the gas-phase abstraction RhH(CO)4 + CH3 → Rh(CO)4 + CH4; r2SCAN-D4//ωB97X-D3(BJ) (remark: the same calculation in ωB97M-V missed its lab check on activation energies); 298 K activation enthalpy for the doublet channel measured from the separated-reactant asymptote: -6.8 kJ/mol